the first intermediate in the aqueous cleavage of the Si-N bond of Si(NH2)3-NHSi(CH3)3 (a cluster model of SiCN) by water (helped by H3PO4), 3 further explicit waters, etchant at 1 mol/L, associative path; at this point: adduct; ωB97M-V/SMD//B3LYP-D4; Si(central)–N(leaving) Wiberg index: 0.72; IAO-derived charge of the silicon center: 1.70 e; IAO charge q(N) of the leaving atom: -1.13 e; Si-O Wiberg bond order (new bond): 0.40
third intermediate in the aqueous cleavage of the Si-N bond of SiF3-N(SiH3)2 (a cluster model of silicon nitride) by acid hydrolysis with H3O⁺, 3 further explicit waters, etchant at 1 mol/L, associative path; at this point: adduct; ωB97M-V/SMD//B3LYP-D4; Si(central)–N(leaving) Wiberg index: 0.45; IAO-derived charge of the silicon center: 2.01 e; IAO charge q(N) of the leaving atom: -1.10 e; Si-O Wiberg bond order (new bond): 0.70
first transition state in the aqueous cleavage of the Si-N bond of Si(NH2)2F-NHSiH3 (a cluster model of silicon nitride) by HF with H3PO4, 3 further explicit waters, etchant at 1 mol/L, its parts already together, associative path; at this point: Si-F forms; ωB97M-V/SMD//B3LYP-D4; Si(central)–N(leaving) Wiberg index: 0.87; IAO-derived charge of the silicon center: 1.91 e; IAO charge q(N) of the leaving atom: -1.21 e; WBI of the forming Si–F bond: 0.03
the third transition state in the aqueous cleavage of the Si-N bond of Si(NH2)2F-NHSiH3 (a cluster model of silicon nitride) by H2F3⁻, 3 further explicit waters, etchant at 1 mol/L, associative path; at this point: Si-O forms; ωB97M-V/SMD//B3LYP-D4; Si(central)–N(leaving) Wiberg index: 0.78; IAO-derived charge of the silicon center: 1.86 e; IAO charge q(N) of the leaving atom: -1.17 e; WBI of the forming Si–O bond: 0.11
the first transition state in the aqueous cleavage of the Si-N bond of Si(NH2)(OH)2-NH2 (a cluster model of silicon nitride) by HF, 3 further explicit waters, etchant at 1 mol/L, associative path; at this point: Si-F forms; ωB97M-V/SMD//B3LYP-D4; Si(central)–N(leaving) Wiberg index: 0.52; IAO-derived charge of the silicon center: 1.86 e; IAO charge q(N) of the leaving atom: -0.78 e; WBI of the forming Si–F bond: 0.11
the second intermediate in the aqueous cleavage of the Si-N bond of Si(OPO(OH)2)(OH)2-NHSiH3 (a cluster model of nitride in phosphoric acid) by acid hydrolysis with H3O⁺, 3 further explicit waters, etchant at 1 mol/L, associative path; at this point: adduct; ωB97M-V/SMD//B3LYP-D4; Si(central)–N(leaving) Wiberg index: 0.42; IAO-derived charge of the silicon center: 1.86 e; IAO charge q(N) of the leaving atom: -0.93 e
first intermediate of Si-N bond cleavage by H₂F₃⁻ in the silicon nitride cluster model Si(NHSiH₃)₂F-NHSiH₃ in aqueous solution, 3 further explicit waters, etchant at 1 mol/L, associative path; at this point: adduct; ωB97M-V/SMD//B3LYP-D4; Si(central)–N(leaving) Wiberg index: 0.74; IAO-derived charge of the silicon center: 1.81 e; IAO charge q(N) of the leaving atom: -1.18 e
the second transition state in the aqueous cleavage of the Si-N bond of Si(NH2)3-N(SiH3)2 (a cluster model of silicon nitride) by HO2⁻ (keeping its O-O bond), 3 further explicit waters, etchant at 1 mol/L, associative path; at this point: Si-N breaks and H transfer; ωB97M-V/SMD//B3LYP-D4; Si(central)–N(leaving) Wiberg index: 0.23; IAO-derived charge of the silicon center: 1.71 e; IAO charge q(N) of the leaving atom: -1.33 e
second intermediate in the aqueous cleavage of the Si-N bond of SiF3-NHSiH3 (a cluster model of silicon nitride) by HF with H3PO4, 3 further explicit waters, etchant at 1 mol/L, its parts already together, associative path; at this point: adduct; ωB97M-V/SMD//B3LYP-D4; Si(central)–N(leaving) Wiberg index: 0.49; IAO-derived charge of the silicon center: 2.05 e; IAO charge q(N) of the leaving atom: -0.96 e
the sixth transition state in the aqueous cleavage of the Si-N bond of Si(NH2)3-NHSi(NH2)3 (a cluster model of silicon nitride) by acid hydrolysis with H3O⁺, 3 further explicit waters, etchant at 1 mol/L, associative path; at this point: Si-N breaks; ωB97M-V/SMD//B3LYP-D4; Si(central)–N(leaving) Wiberg index: 0.09; IAO-derived charge of the silicon center: 1.80 e; IAO charge q(N) of the leaving atom: -1.02 e
the fourth transition state in the aqueous cleavage of the Si-N bond of Si(NHSiH3)F2-NHSiH3 (a cluster model of silicon nitride) by water (helped by H3PO4), 3 further explicit waters, etchant at 1 mol/L, associative path; at this point: Si-O forms; ωB97M-V/SMD//B3LYP-D4; Si(central)–N(leaving) Wiberg index: 0.52; IAO-derived charge of the silicon center: 1.93 e; IAO charge q(N) of the leaving atom: -0.94 e; WBI of the forming Si–O bond: 0.06
fourth transition state in the aqueous cleavage of the Si-N bond of Si(NHSiH3)(NH2)2-NH2 (a cluster model of silicon nitride) by H3PO4, 3 further explicit waters, etchant at 1 mol/L, associative path; at this point: Si-O forms; ωB97M-V/SMD//B3LYP-D4; Si(central)–N(leaving) Wiberg index: 0.49; IAO-derived charge of the silicon center: 1.76 e; IAO charge q(N) of the leaving atom: -0.77 e; WBI of the forming Si–O bond: 0.07
intermediate 2 of the aqueous Si(NH₂)₂(OH)-NH₂ + HF₂⁻ reaction (silicon nitride cluster model, Si–N cleavage), 3 further explicit waters, etchant at 1 mol/L, associative path; at this point: adduct; ωB97M-V/SMD//B3LYP-D4; Si(central)–N(leaving) Wiberg index: 0.42; IAO-derived charge of the silicon center: 1.81 e; IAO charge q(N) of the leaving atom: -0.78 e; Si-F Wiberg bond order (new bond): 0.49
fourth transition state in the aqueous cleavage of the Si-N bond of SiF2-NH in the ring SiF2NH(SiH2NH)2 (a cluster model of silicon nitride) by F⁻, 3 further explicit waters, etchant at 1 mol/L, associative path; at this point: Si-N breaks; ωB97M-V/SMD//B3LYP-D4; Si(central)–N(leaving) Wiberg index: 0.11; IAO-derived charge of the silicon center: 1.93 e; IAO charge q(N) of the leaving atom: -1.00 e
second transition state in the aqueous cleavage of the Si-N bond of Si(NH2)2F-NHSiH3 (a cluster model of silicon nitride) by water (helped by acetic acid), 3 further explicit waters, etchant at 1 mol/L, associative path; at this point: H transfer; ωB97M-V/SMD//B3LYP-D4; Si(central)–N(leaving) Wiberg index: 0.77; IAO-derived charge of the silicon center: 1.80 e; IAO charge q(N) of the leaving atom: -1.18 e
second transition state in the aqueous cleavage of the Si-N bond of Si(OH)2-NH in the ring Si(OH)2NH(SiH2NH)3 (a cluster model of silicon nitride) by HF2⁻, 3 further explicit waters, etchant at 1 mol/L, associative path; at this point: 2 H transfers; ωB97M-V/SMD//B3LYP-D4; Si(central)–N(leaving) Wiberg index: 0.77; IAO-derived charge of the silicon center: 1.83 e; IAO charge q(N) of the leaving atom: -1.18 e
third transition state in the aqueous cleavage of the Si-N bond of Si(NH2)2-NH in the ring Si(NH2)2NH(SiH2NH) (a cluster model of silicon nitride) by water (helped by H3PO4), 3 further explicit waters, etchant at 1 mol/L, associative path; at this point: 2 H transfers; ωB97M-V/SMD//B3LYP-D4; Si(central)–N(leaving) Wiberg index: 0.41; IAO-derived charge of the silicon center: 1.76 e; IAO charge q(N) of the leaving atom: -0.96 e
second intermediate in the aqueous cleavage of the Si-N bond of Si(OSi(OH)3)(OH)2-NHSiH3 (a cluster model of nitride with silica on it) by HF2⁻, 3 further explicit waters, etchant at 1 mol/L, associative path; at this point: adduct; ωB97M-V/SMD//B3LYP-D4; Si(central)–N(leaving) Wiberg index: 0.40; IAO-derived charge of the silicon center: 1.90 e; IAO charge q(N) of the leaving atom: -0.95 e; Si-F Wiberg bond order (new bond): 0.48
first transition state in the aqueous cleavage of the Si-N bond of SiF3-NHSiH3 (a cluster model of silicon nitride) by water (helped by F⁻), 3 further explicit waters, etchant at 1 mol/L, associative path; at this point: Si-F forms; ωB97M-V/SMD//B3LYP-D4; Si(central)–N(leaving) Wiberg index: 0.86; IAO-derived charge of the silicon center: 2.06 e; IAO charge q(N) of the leaving atom: -1.22 e; WBI of the forming Si–F bond: 0.04
first intermediate of Si-N bond cleavage by OH⁻ in the silicon nitride cluster model Si(NH₂)₃-NHSi(OH)₃ in aqueous solution, 3 further explicit waters, etchant at 1 mol/L, associative path; at this point: adduct; ωB97M-V/SMD//B3LYP-D4; Si(central)–N(leaving) Wiberg index: 0.68; IAO-derived charge of the silicon center: 1.69 e; IAO charge q(N) of the leaving atom: -1.20 e; Si-O Wiberg bond order (new bond): 0.49
the seventh intermediate in the aqueous cleavage of the Si-N bond of Si(NH2)3-NHSi(CH3)3 (a cluster model of SiCN) by H3PO4, 3 further explicit waters, etchant at 1 mol/L, associative path; at this point: adduct; ωB97M-V/SMD//B3LYP-D4; Si(central)–N(leaving) Wiberg index: 0.49; IAO-derived charge of the silicon center: 1.73 e; IAO charge q(N) of the leaving atom: -0.90 e
second intermediate in the aqueous cleavage of the Si-N bond of SiH3-NHSiH3 (a cluster model of hydrogen-rich nitride or polysilazane) by water, 3 further explicit waters, in pure water, associative path; at this point: adduct; ωB97M-V/SMD//B3LYP-D4; Si(central)–N(leaving) Wiberg index: 0.42; IAO-derived charge of the silicon center: 1.02 e; IAO charge q(N) of the leaving atom: -0.93 e
the second intermediate in the aqueous cleavage of the Si-N bond of Si(NHSiH3)2(OH)-NHSiH3 (a cluster model of silicon nitride) by HF with H3O⁺, 3 further explicit waters, etchant at 1 mol/L, its parts already together, associative path; at this point: adduct; ωB97M-V/SMD//B3LYP-D4; Si(central)–N(leaving) Wiberg index: 0.47; IAO-derived charge of the silicon center: 1.81 e; IAO charge q(N) of the leaving atom: -0.95 e; Si-F Wiberg bond order (new bond): 0.48
sixth transition state in the aqueous cleavage of the Si-N bond of Si(NH2)3-N(SiH3)2 (a cluster model of silicon nitride) by HF with H3O⁺, 3 further explicit waters, etchant at 1 mol/L, its parts already together, associative path; at this point: Si-N breaks; ωB97M-V/SMD//B3LYP-D4; Si(central)–N(leaving) Wiberg index: 0.20; IAO-derived charge of the silicon center: 1.79 e; IAO charge q(N) of the leaving atom: -1.13 e
first intermediate in the aqueous cleavage of the Si-N bond of Si(NH2)2-NH in the ring Si(NH2)2NH(SiH2NH) (a cluster model of silicon nitride) by water (helped by H3PO4), 3 further explicit waters, etchant at 1 mol/L, associative path; at this point: adduct; ωB97M-V/SMD//B3LYP-D4; Si(central)–N(leaving) Wiberg index: 0.59; IAO-derived charge of the silicon center: 1.72 e; IAO charge q(N) of the leaving atom: -1.17 e; Si-O Wiberg bond order (new bond): 0.58
the intermediate in the aqueous cleavage of the Si-N bond of Si(OH)2-NH in the ring Si(OH)2NH(SiH2NH)3 (a cluster model of silicon nitride) by H3PO4, 3 further explicit waters, etchant at 1 mol/L, associative path; at this point: adduct; ωB97M-V/SMD//B3LYP-D4; Si(central)–N(leaving) Wiberg index: 0.41; IAO-derived charge of the silicon center: 1.79 e; IAO charge q(N) of the leaving atom: -0.94 e
first transition state in the aqueous cleavage of the Si-N bond of Si(NHSiH3)(NH2)2-NH2 (a cluster model of silicon nitride) by acid hydrolysis with H3O⁺, 3 further explicit waters, etchant at 1 mol/L, associative path; at this point: Si-O forms; ωB97M-V/SMD//B3LYP-D4; Si(central)–N(leaving) Wiberg index: 0.50; IAO-derived charge of the silicon center: 1.74 e; IAO charge q(N) of the leaving atom: -0.77 e; WBI of the forming Si–O bond: 0.16
aqueous-phase Si(CH₃)₂(NH₂)-NHSiH₃, before any attack on the bond shown by the dash; ωB97M-V/SMD//B3LYP-D4; Si(central)–N(leaving) Wiberg index: 0.73; IAO-derived charge of the silicon center: 1.62 e; IAO charge q(N) of the leaving atom: -1.20 e; energy of the highest occupied molecular orbital: -9.219 eV; ε_LUMO (orbital may be diffuse): 0.959 eV
the second transition state in the aqueous cleavage of the Si-N bond of Si(NHSiH3)3-NH2 (a cluster model of silicon nitride) by water (helped by NH3), 3 further explicit waters, etchant at 1 mol/L, associative path; at this point: H transfer; ωB97M-V/SMD//B3LYP-D4; Si(central)–N(leaving) Wiberg index: 0.60; IAO-derived charge of the silicon center: 1.70 e; IAO charge q(N) of the leaving atom: -0.89 e
fifth transition state in the aqueous cleavage of the Si-N bond of Si(NHSiH3)3-NH2 (a cluster model of silicon nitride) by water (helped by H3PO4), 3 further explicit waters, etchant at 1 mol/L, associative path; at this point: Si-O breaks; ωB97M-V/SMD//B3LYP-D4; Si(central)–N(leaving) Wiberg index: 0.44; IAO-derived charge of the silicon center: 1.72 e; IAO charge q(N) of the leaving atom: -0.74 e
first intermediate in the aqueous cleavage of the Si-N bond of Si(NH2)3-N(SiH3)2 (a cluster model of silicon nitride) by NH2OH (by its O), 3 further explicit waters, etchant at 1 mol/L, associative path; at this point: adduct; ωB97M-V/SMD//B3LYP-D4; Si(central)–N(leaving) Wiberg index: 0.64; IAO-derived charge of the silicon center: 1.70 e; IAO charge q(N) of the leaving atom: -1.33 e; Si-O Wiberg bond order (new bond): 0.53
second intermediate minimum along the reaction coordinate for Si–N scission by HF in the water-solvated silicon nitride model cluster Si(NH₂)₃-NHSiH₃, 3 further explicit waters, etchant at 1 mol/L, associative path; at this point: adduct; ωB97M-V/SMD//B3LYP-D4; Si(central)–N(leaving) Wiberg index: 0.52; IAO-derived charge of the silicon center: 1.77 e; IAO charge q(N) of the leaving atom: -0.99 e; Si-F Wiberg bond order (new bond): 0.48